Task: estimate the r2SCAN+rVV10 result for SrGe2I6 in No. 12.
Answer: mean electron effective mass 0.47 electron masses

Task: estimate the r2SCAN result for Zn2In2O5 in No. 160.
Answer: mean electron effective mass 0.19 electron masses

Q: What does PBEsol give for Fr4Na3LiTe4 in No. 121?
A: The mean electron effective mass is 0.18 electron masses.

Q: What does TASK give for MgNiO3 in No. 148 (remark: doubtful)?
A: The mean electron effective mass is 4.50 electron masses.

Task: estimate the BEEF-vdW result for NaAgPbSe2 in No. 13.
Answer: mean electron effective mass 0.35 electron masses

Task: estimate the r2SCAN result for Hf2SSe3 in No. 10.
Answer: mean electron effective mass 0.48 electron masses

Task: estimate the LDA result for Pb2GeTe2Se in No. 15.
Answer: mean electron effective mass 0.10 electron masses

Q: What does PBEsol give for Ba2Ca2Sn2AsP3 in No. 8 (remark: doubtful)?
A: The mean electron effective mass is 0.29 electron masses.

Task: estimate the vdW-DF2 result for In2TeSe in P63mc.
Answer: mean electron effective mass 0.36 electron masses

Q: What does PBEsol give for Sr2CaAs2O8 in No. 166?
A: The mean electron effective mass is 0.41 electron masses.

Task: estimate the HSE06 result for NaAgGa2Se4 in No. 82.
Answer: mean electron effective mass 0.17 electron masses

Task: estimate the r2SCAN+rVV10 result for a 2D sheet of HfS2 in No. 166 (1L).
Answer: mean electron effective mass 0.45 electron masses

Q: What does vdW-DF-C09 give for a 2D sheet of Bi2PoSe2 in No. 160 (1L)?
A: The mean electron effective mass is 0.07 electron masses.

Task: estimate the r2SCAN result for LaAlGeO5 in C2/c.
Answer: mean electron effective mass 0.43 electron masses

Q: What does rev-vdW-DF2 give for stibnite Sb2S3 in No. 62?
A: The mean electron effective mass is 0.43 electron masses.

Q: What does mBJ give for MgGaAlS3Te in P1 (remark: doubtful)?
A: The mean electron effective mass is 0.39 electron masses.

Q: What does rev-vdW-DF2 give for Be3Se2S in No. 12 (remark: doubtful)?
A: The mean electron effective mass is 0.51 electron masses.

Q: What does TASK give for a sheet of ZrSnS4 in C2/m (1 layer)?
A: The mean electron effective mass is 0.97 electron masses.

Q: What does r2SCAN give for Na2InGaSe4 in No. 82?
A: The mean electron effective mass is 0.24 electron masses.

Task: estimate the r2SCAN result for AgZnInTe3 in No. 8.
Answer: mean electron effective mass 0.08 electron masses

Q: What does r2SCAN give for Rb4KF5 in No. 139?
A: The mean electron effective mass is 0.49 electron masses.

Q: What does PBEsol give for Nb2Co2SiGe in No. 115?
A: The mean electron effective mass is 0.23 electron masses.

Q: What does r2SCAN give for HfTeSe4 in No. 12?
A: The mean electron effective mass is 0.15 electron masses.

Task: estimate the AK13 result for IrSbP in No. 14.
Answer: mean electron effective mass 1.77 electron masses

Q: What does r2SCAN give for Mg2SeI2 in No. 164?
A: The mean electron effective mass is 0.39 electron masses.

Task: estimate the TASK result for Al2BiSbO8 in No. 65.
Answer: mean electron effective mass 0.29 electron masses

Q: What does PBEsol give for In2Al2GaP4As in No. 44 (remark: doubtful)?
A: The mean electron effective mass is 0.38 electron masses.

Q: What does r2SCAN+D3(BJ) give for LiBa2CuP2 in No. 187?
A: The mean electron effective mass is 0.51 electron masses.

Task: estimate the PBEsol result for CsRbCd2P2 in No. 12 (remark: doubtful: the gap is so narrow that the bands may be inverted).
Answer: mean electron effective mass 0.04 electron masses

Task: estimate the N12 result for AgBiOSe in P4/nmm.
Answer: mean electron effective mass 0.13 electron masses

Q: What does PBEsol+U give for NbVO5 in No. 11?
A: The mean electron effective mass is 1.82 electron masses.

Q: What does TASK give for LaBiO2Se in No. 11?
A: The mean electron effective mass is 0.86 electron masses.